First-principles data

## Ta4CoNi (Cccm)
HSE results
remark: doubtful: it includes the strain energy of another functional's geometry
energy difference ΔE with respect to the Cmme ordered configuration: -4.898 meV/atom